Task: estimate the optB88-vdW//r2SCAN+rVV10 result for the reaction Ru(EtCp)(dmpd) → C14H19Ru* + H* (by C-H scission; Ru(EtCp)(dmpd) = (2,4-dimethylpentadienyl)(ethylcyclopentadienyl)ruthenium) at a full inhibitor layer of 3-hexyne (bound by hexyne → C6H9* + ½ H2; 3.2 per nm²), less one molecule per cell, on bare Ru(0001) (1.57 nm² cell) (remark: not checked against measurements).
Answer: energy of the adsorbed products relative to the separated reactants 0.33 eV

Q: What does r2SCAN+rVV10//rev-vdW-DF2 give for the ligand-dissociation step Mo(cyclo[CCHCHCHCH])(CO)2(NO)* ⟶ Mo(CO)2(NO)* + cyclo[CCHCHCHCH]* at the Mo(111) surface (remark: this method puts whole depositions too far uphill)?
A: The ΔE$_{r}$ (each adsorbed species calculated separately) is -0.75 eV.